- water-solvated [Pb(C2H6O7P2)(H2O)3] complex, roughly square pyramidal, singlet, ligand bound by 2 phosphoryl O, protonated at alcohol O and phosphoryl O ×2; ligand, in any protonation state: 1-hydroxyethane-1,1-diphosphonate: ωB97M-V/SMD//B3LYP-D4 with no outer waters IAO charge on Pb 1.32 e, intrinsic atomic orbital charge on the 1-hydroxyethane-1,1-diphosphonate ligand -1.44 e, mean IAO fragment charge per aquo ligand 0.04 e, IAO charge on the most positive H 0.433 e
- [Pb(NO3)(H2O)4]⁺ dissolved in water, roughly square pyramidal, singlet, ligand bound by 1 O; ligand, in any protonation state: nitrate: ωB97M-V/SMD//B3LYP-D4 with no outer waters IAO charge on Pb 1.39 e, NO3 ligand charge (IAO) -0.78 e, mean IAO fragment charge per aquo ligand 0.10 e, IAO charge on the most positive H 0.426 e
- water-solvated [Pb(C4H4O6)(H2O)] complex, distorted seesaw, singlet, ligand bound by 1 alcohol OH and 2 carboxyl O, protonated at alcohol O and coordinated alcohol O; ligand, in any protonation state: L-tartrate: ωB97M-V/SMD//B3LYP-D4 with no outer waters IAO charge on Pb 1.35 e, intrinsic atomic orbital charge on the L-tartrate ligand -1.47 e, sum of IAO atomic charges over the coordinated water molecule 0.12 e, IAO charge on the most positive H 0.426 e